Calculated properties

Compound	Space group	System	Method	Result
wurtzite GaN	P63mc	As on N's site next to B on Ga's site, charge +2, C1 symmetry	r2SCAN meta-GGA	mean distance from B to 3 N neighbours (for the defect's B) 1.540 Å; net spin moment 0 μB
wurtzite AlN	P63mc	B on Al's site next to S on N's site, charge +1, Cs symmetry	HSE06 at r2SCAN's lattice	mean distance from B to 3 N neighbours (for the defect's B) 1.601 Å